Simulation summary

compound; symmetry; functional; lowest optical phonon frequency at Γ (imaginary shown as negative) [1/cm]
orthorhombic Ni3Li; Pmm2; DFT-r2SCAN; 126.7
tetragonal Co2MnPd; P4/nmm; DFT (LDA); 95.33
rhombohedral TaNi4; R-3m; PET-OMat-S (machine-learned potential); 66.66
Al5N3O3; Pmm2; SevenNet-l3i5 (machine-learned potential); 112.3
orthorhombic CaPdCu; Imma; DFT-PBEsol; 99.64
trigonal Co9AgSn2; P-3m1; MACE-MPA-0 (machine-learned potential); 46.92
monoclinic SnTiBr6; C2/m; PET-OMat-S+D3(BJ) (machine-learned potential); -29.86
Pt3Co3Al2; Pmmm; PET-OMat-S (machine-learned potential); 63.95
triclinic Mg10N4SeS3; P1; PET-OMAD-S (machine-learned potential); 93.73
trigonal TiWAl10; P312; DFT-HSE06; 130.0
cubic K2TaI6; Fm-3m; MACE-MPA-0 (machine-learned potential); -28.75
rhombohedral ordered W0.5Mo0.5O3; R3m; PET-MAD-S 1.6 (machine-learned potential); -51.62